crystal  system  functional  remark  Gibbs adsorption energy within the harmonic approximation at 200 °C and 10 Pa [eV]  Gibbs adsorption energy within the harmonic approximation at 300 °C and 10 Pa [eV]  Gibbs adsorption energy within the harmonic approximation at 400 °C and 10 Pa [eV]
surface-bound CH3Cl on aluminum-terminated NiAl(100)  -  rev-vdW-DF2  this method missed its lab check on binding energies  0.59  0.80  1.01
Al(N(CH3)2)2Cl adsorbed on Al/Cu-terminated θ-CuAl2(101)  -  RPBE//rev-vdW-DF2  the same calculation in rev-vdW-DF2 missed its lab check on binding energies  0.66  0.98  1.29
Ru(Me-amd)2(CO)2 adsorbed on Al/Ru-terminated RuAl(110)  Me-amd: N,N'-dimethylacetamidinate  optB88-vdW//rev-vdW-DF2  the same calculation in rev-vdW-DF2 missed its lab check on binding energies; some starts fell apart, so it may be short-lived  -2.08  -1.64  -1.20
cyclo[CH2CH2CH2CH2CH2] adsorbed on Al/Cu-terminated η2-CuAl(001) (axes b < c < a)  -  rev-vdW-DF2  this method missed its lab check on binding energies  0.71  0.93  1.15
CH2CHNCH2 adsorbed on Al-terminated Ni2Al3(10-11)  -  optB88-vdW//rev-vdW-DF2  the same calculation in rev-vdW-DF2 missed its lab check on binding energies  -1.84  -1.54  -1.25
AlClF2 on Al-terminated D0₂₃-ZrAl3(110)  -  optB88-vdW//rev-vdW-DF2  the same calculation in rev-vdW-DF2 missed its lab check on binding energies  -1.02  -0.76  -0.50